Computed values

NH<sub>2</sub> precursor or reactant on an unpassivated β-Ga<sub>2</sub>O<sub>3</sub>(010) surface, not dissociated, surface concentration 0.73E14 cm-2 / r²SCAN+rVV10 (remark: the gap nearly closes, so it's sensitive to the cell and method; the surface is metastable, as it has a lower form) / minimum N-Ga distance between adsorbate N and surface Ga 1.98 Å / largest change in N-H bond length on adsorption -0.010 Å